Computed values

r2SCAN+U run on NpHg₃Se₂Cl₆ (space group C2/m, monoclinic) finished: volume magnetization μ_0M = 0.098 T
r²SCAN run on TlIr(SO4)2 (space group P-3), 193Ir Mössbauer spectrum finished: Ir IS vs. Ir metal = -2.84 mm/s
r²SCAN run on Ag₂Pd₆P (space group Fm-3m, cubic) finished: bulk modulus = 149 GPa
r²SCAN run on Cd₂AuLi₂ (space group C2/m, monoclinic) finished: plasma frequency = 7.12 eV, root-mean-square Fermi velocity = 10.8 ×10⁵ m/s, resistivity–mean free path product (ρλ) = 11.1 ×10⁻¹⁶ Ω m², minimum plasma energy ħω_p = 5.87 eV, largest principal plasma frequency = 7.69 eV, electrical resistivity times electron mean free path (ρ·λ) for transport along the best axis = 9.92 ×10⁻¹⁶ Ω m²
r2SCAN+rVV10 run on PtSe₂O₅ (space group C2/c, monoclinic) finished: closest Se–O contact distance = 1.69 Å, closest Pt–O contact distance = 2.02 Å
r2SCAN+U run on InVP₂O₈ (space group C2/m, monoclinic) finished: C46 = 0.4 GPa
r²SCAN run on Ti₈C₃Sb₂N₃ (space group P-3m1, trigonal) finished: calculated E_g = 0.00 eV
r²SCAN run on HfZr2Pd4As4 (space group Pm) finished: average Bader volume of Hf = 13.9 Å³, average Bader volume of Zr = 14.0 Å³, average Bader volume of Pd = 18.3 Å³, average Bader volume of As = 21.1 Å³
r2SCAN+rVV10 run on Y6Sb3AsS2 (space group C2/m) finished: absorption cross section per unit volume of a small sphere in water from 400 to 700 nm = 12 μm²/μm³, absorption cross section per unit volume of a small sphere in water from 700 to 1350 nm = 12 μm²/μm³
r2SCAN+rVV10 run on Te₆O₁₁Cl₂ (space group Cmcm, orthorhombic) finished: m*_DOS (electrons) = 3.2 m₀, conduction-band effective DOS at room temperature = 1.4e+20 per cm³, spacing of the two lowest CBs = 0.00 eV, effective mass of holes = 3.0 m₀, m_h* (DOS) = 4.7 m₀, N_V (300 K) = 2.6e+20 per cm³
r²SCAN run on Ga₃Ir₂Ba₃ (space group Cmcm, orthorhombic), 193Ir Mössbauer spectroscopy finished: Ir IS vs. Ir metal = 1.08 mm/s
r2SCAN+rVV10 run on La6CoI10 (space group P-1) finished: average Bader volume of La = 25.0 Å³, average Bader volume of Co = 32.1 Å³, average Bader volume of I = 50.8 Å³
r²SCAN run on NiIrCu2 (space group P4mm) finished: magnetization M = 0.35 μB/atom
r²SCAN run on Sr₃N₂ (space group Ia-3, cubic) finished: ∂E_g/∂p = 20.4 meV/GPa, calculated dE_g/d ln V = -1.12 eV, calculated direct-gap volume deformation potential a_V = -1.12 eV, bulk modulus B = 54.9 GPa
HSE06 run on CaLa3Mn4O10 (space group Pc) finished: max. abs. magnetic moment per Mn atom (within atomic spheres) = 4.06 Bohr magnetons
r²SCAN run on Na3Nd2YS6 (space group C2/m) finished: volume per atom = 23.9 A^3/atom